Simulation summary

Compound  System  Functional  Remark  Result
α-cristobalite SiO2(101) terminated by 4.9 non-geminal single silanol groups per nm²  reaction O-Sb(OEt)2* → O-Sb(OH)(OEt)* + CH2=CH2 (alkene elimination; following O-H* + Sb(OEt)3 → O-Sb(OEt)2* + EtOH; the grafted Sb is bonded to one O of the surface), 1.63 nm² surface cell  transition-state theory on r2SCAN+rVV10  not checked against measurements  log10 k (k in s⁻¹) at 100 °C -14.1; log10 k (k in s⁻¹) at 200 °C -8.4; log10 k (k in s⁻¹) at 300 °C -4.6; log10 k (k in s⁻¹) at 400 °C -2.0
amorphous 5:1:6 indium-gallium-zinc oxide  In atom (bonded to 5 O; 3.51 Å from the defect) at an O vacancy holding one H (charge +1; as H on metal; the missing O was bonded to 3 In; nearest metals In at 2.1 Å, In at 2.3 Å, In at 2.5 Å, Zn at 3.4 Å and In at 3.5 Å)  LAK on r2SCAN geometries  such values missed their lab check, which had only other elements; a learned potential made the glass  ¹¹⁵In quadrupolar coupling constant C_Q -141 MHz
rock-salt magnesium oxide  complex of a Ga atom occupying a Mg lattice site and a Ti atom occupying a Mg lattice site, charge-state-specific ground-state geometry  DD-r2SCAN  the supercell may bias an open shell's anisotropy; not checked against measurements  lowest principal value of the defect elastic dipole, q = -1, Fermi energy at the valence-band maximum (expansion positive) 12.5 eV; median eigenvalue of Pij for q = -1 and EF = Ev (positive = lattice expansion) 19.4 eV; largest principal value of the elastic dipole tensor in charge state -1 with the Fermi level at the VBM (positive for lattice expansion) 22.9 eV
(001)-oriented polar orthorhombic ZrO2 (space group Pca2_1) between short-circuited (111)-oriented iridium electrodes  monodomain ferroelectric 8 cation layers thick, fcc Ir strained to be commensurate with it, sharp interfaces, zero of polarization at cubic fluorite  TASK on r2SCAN+rVV10 geometries  the same calculation in r2SCAN+rVV10 missed its lab check; the electrode is strained by up to 6.2%; includes any change in the interface's bonding  electron barrier change ΔΦn upon polarization switching (away from the electrode minus toward it) 0.04 eV